Simulation summary

Q: What does r2SCAN+rVV10 shifted to the HSE06 gap give for C8H18Cd2Cl4N2O6 (P21/c, no. 14)?
A: The photon energy at which the direct absorption coefficient reaches 1 μm⁻¹ is 6.13 eV, the computed absorption onset relative to the band gap is 0.38 eV, the photon energy at which the direct absorption coefficient reaches 10 μm⁻¹ is 6.68 eV, the α at 589 nm (direct transitions only) is 0.00 per μm and the η_max of an ideal 0.5 μm thick solar cell (direct transitions only) is 0.0 %.

Q: What does r2SCAN meta-GGA give for Pd2GeO6 (Pnnm, no. 58)?
A: The shear modulus G is 96.9 GPa, the Young's modulus is 247 GPa, the Poisson ratio is 0.27, the crystal density is 6.78 g cm⁻³, the bulk modulus under hydrostatic loading is 167 GPa and the universal anisotropy factor AU is 0.83.